First-principles data

At the binary-encounter-Bethe (BEB) theory on G0W0 levels//ωB97X-D3(BJ) level, gaseous Cu(OMe)2 (name: dimethoxocopper) (remark: not checked against measurements) shows a k_iz (Maxwellian, T_e = 2 eV) of 2.8e-16 m³/s, a k_iz (Maxwellian, T_e = 3 eV) of 2.3e-15 m³/s, a k_iz (Maxwellian, T_e = 5 eV) of 1.5e-14 m³/s and a k_iz (Maxwellian, T_e = 10 eV) of 8.1e-14 m³/s.